Computed values

α-cristobalite SiO2(101) slab bearing 4.9 single silanols (≡Si-OH) per square nanometer of surface, band of the Si-O stretch of OH bonded to Si (mixed with the bend of OH bonded to Si; motion of the slab's own bonds; 5 modes per cell) at the reacting site before the step O-SiMe3* + ZrCl4 → O-ZrCl3* + SiMe3Cl (earlier: SiMe3(NMe2) binds at O-H and loses NMe2 as HNMe2), simulation cell of 1.6 nm² by rev-vdW-DF2 (remark: such values missed their lab check in r2SCAN+rVV10) => harmonic freq. (intensity-weighted avg.) 895 cm-1